DFT results

TaNbMo5P7 in P3m1, neutral H interstitial, 42-atom cell, from the pure elements | r²SCAN | E_form: 0.00 eV
Al3B2P3As2 in #160, neutral As on the Al site (next to 3 As and 1 P), 70-atom cell, chemical potentials of the pure elements | GGA-PBEsol | E_form: 1.93 eV
AlGa5As3Sb3 in #6, neutral Al on the Ga site (site 5 of 5), 24-atom cell, chemical potentials of the pure elements | HSE (remark: doubtful: it includes the strain energy of another functional's geometry) | E_form: -0.20 eV
FeRhNi6 in P-6m2, neutral Ni vacancy (site 1 of 2), 24-atom cell, from the pure elements | HSE (remark: doubtful: it includes the strain energy of another functional's geometry) | E_form: 1.22 eV
GaIn4P2As3 in #1, neutral vacancy on the As sublattice (site 3 of 3), 30-atom cell, chemical potentials of the pure elements | HSE (remark: doubtful: it includes the strain energy of another functional's geometry) | E_form: 3.14 eV
Mo3Cu4Al4 in Cm, neutral Al-on-Mo antisite (site 3 of 3), 33-atom cell, from the pure elements | SG4 (remark: doubtful: it includes the strain energy of another functional's geometry) | E_form: -0.36 eV
Zn2MgSSe2 in #119, neutral vacancy on the Se sublattice, 54-atom cell, chemical potentials of the pure elements | DFT-LDA (remark: doubtful: it includes the strain energy of another functional's geometry) | E_form: 4.14 eV
HfPTe in #12, neutral vacancy on the Hf sublattice, 30-atom cell, chemical potentials of the pure elements | r²SCAN+SOC (remark: doubtful: it includes the strain energy of another functional's geometry) | E_form: 4.90 eV
Al3Sc5N8 in #99, neutral Al on the Sc site (site 1 of 4), 32-atom cell, chemical potentials of the pure elements | r²SCAN+D3(BJ) | E_form: 2.13 eV
InOsCa2O6 in #14, neutral Ca on the In site, 40-atom cell, chemical potentials of the pure elements | AM05 (remark: not the ground state; doubtful: it includes the strain energy of another functional's geometry) | E_form: -3.33 eV
WNb2Zr2C5 in #8, neutral vacancy on the Zr sublattice (site 1 of 2), 30-atom cell, chemical potentials of the pure elements | GGA-PBEsol | E_form: 6.87 eV
NbTaY2Si2 in #115, neutral vacancy on the Y sublattice, 24-atom cell, chemical potentials of the pure elements | GGA-PBEsol | E_form: 3.64 eV
PdF5 in #15, neutral H interstitial defect, 36-atom supercell, Pd-rich conditions | TM (remark: doubtful: it includes the strain energy of another functional's geometry) | E_form: -2.91 eV
AlIn7Ba2 in #115, neutral H interstitial defect, 40-atom cell, chemical potentials of the pure elements | optB88-vdW (remark: doubtful: it includes the strain energy of another functional's geometry) | E_form: 0.27 eV
AlMn3Sc2 in #166, neutral Mn on the Al site, 24-atom cell, chemical potentials of the pure elements | PET-OMat-S (machine-learned potential) | E_form: 0.51 eV
Sn4GeSi9 in #8, neutral vacancy on the Sn sublattice (site 4 of 4), 42-atom cell, chemical potentials of the pure elements | PET-OMAD-S (machine-learned potential) (remark: doubtful: a label or description may not fit the structure that was computed) | E_form: 1.63 eV